Task: estimate the r²SCAN result for yttrium zirconium arsenide (YZrAs2) (R-3m).
Answer: free-carrier plasma frequency 4.61 eV, v_F,rms 6.35 ×10⁵ m/s, product of resistivity and mean free path 15.7 ×10⁻¹⁶ Ω m², plasma frequency along the direction where it is lowest 4.45 eV, ħω_p (max) 4.69 eV and ρλ product along the best axis 15.2 ×10⁻¹⁶ Ω m²

Q: What does r²SCAN give for the Nb-Mn compound Nb8Mn (I4/mmm)?
A: The formation enthalpy is 0.02 eV per atom.

Task: estimate the r²SCAN result for the Ti-Fe-Pt compound Ti3Fe8Pt (P3m1).
Answer: free-carrier plasma frequency 2.30 eV, v_F,rms 1.87 ×10⁵ m/s, product of resistivity and mean free path 20.6 ×10⁻¹⁶ Ω m², plasma frequency along the direction where it is lowest 2.25 eV, ħω_p (max) 2.32 eV and ρλ product along the best axis 20.0 ×10⁻¹⁶ Ω m²

Task: estimate the r²SCAN result for the Sc-Au-Zn compound ScAu5Zn4 (P4/mmm).
Answer: shear modulus μ 31.1 GPa, Young's modulus E 86.4 GPa, Poisson coefficient 0.39, density 13.1 g/cc, B 129 GPa and universal elastic anisotropy index 2.4

Task: estimate the r²SCAN result for SrAl2SiO3N2 (P2_12_12_1).
Answer: stiffness matrix element C44 68.2 GPa, stiffness matrix element C55 62.2 GPa and stiffness matrix element C66 82.2 GPa

Q: What does HSE give for barium gallium tungsten oxide (BaGaWO5) (C2/c)?
A: The max. abs. magnetic moment per W atom (within atomic spheres) is 0.43 μB.

Q: What does r2SCAN+U give for rubidium potassium copper fluoride (RbK2Cu2F7) (I4/mmm)?
A: The mean Bader atomic volume of rubidium is 21.2 Å³, the mean Bader atomic volume of potassium is 19.2 Å³, the mean Bader atomic volume of copper is 8.6 Å³ and the mean Bader atomic volume of fluorine is 14.0 Å³.

Task: estimate the r2SCAN+rVV10 result for TlSmSiSe4 (P2_1/m).
Answer: effective hole mass parallel to b 0.43 m_e, hole effective mass at 17° from the c* axis 2.0 m_e and hole effective mass at 17 degrees from the crystallographic a direction 2.5 m_e

Q: What does r²SCAN give for La12Ru6Bi (Im-3)?
A: The mean net atomic charge of La from Bader analysis is 0.94 e, the mean net atomic charge of Ru from Bader analysis is -1.51 e and the mean net atomic charge of Bi from Bader analysis is -1.64 e.

Q: What does HSE give for cobalt gallium chromium oxide (CoGaCrO4) (P4_122)?
A: The computed E_g (direct) is 4.26 eV.

Q: What does r2SCAN+rVV10 give for CaY4Bi5 (Immm)?
A: The resistivity × MFP, worst axis is 65.8 ×10⁻¹⁶ Ω m².

Task: estimate the r²SCAN result for yttrium iron silicide (YFeSi2) (P2_1/m).
Answer: density of states at the Fermi energy 0.35 per eV per atom

Task: estimate the r²SCAN result for calcium nickel aluminum silicide (Ca2NiAl4Si2) (I4/mmm).
Answer: ratio of absorption cross-section to particle volume for a small sphere suspended in water at wavelengths of 400 to 700 nm 8.8 μm²/μm³ and ratio of absorption cross-section to particle volume for a small sphere suspended in water at wavelengths of 700 to 1350 nm 4.1 μm²/μm³

Task: estimate the r²SCAN result for MgPtAl (P-62m).
Answer: interband imaginary permittivity ε″ at 3 eV 6.7 and interband imaginary permittivity ε″ at 5 eV 5.6

Task: estimate the r²SCAN result for lithium calcium cerium sulfide (Li2CaCeS4) (P2/m).
Answer: Ce 5d orbital occupancy per atom 2.2, Ce 4f orbital occupancy per atom 1.0, normalized first moment of the occupied Ce 4f projected density of states about the VBM -0.75 eV, S 3p orbital occupancy per atom 4.9 and normalized first moment of the occupied S 3p projected density of states about the VBM -1.41 eV

Q: What does r2SCAN+U give for ZnNi2AsO6 (P1)?
A: The formation enthalpy is -1.35 eV per atom.